We ran r²SCAN shifted to the HSE06 gap on Nb4O5 [P42/nmc] and found that its computed absorption onset energy minus bandgap is 0.08 eV, its energy at which direct absorption first reaches 10 per micrometre is 1.18 eV, its 589 nm absorption coefficient due to k-conserving transitions is 25 per μm and its photovoltaic efficiency limit of a 0.5 μm film from direct optical transitions is 27.5 %.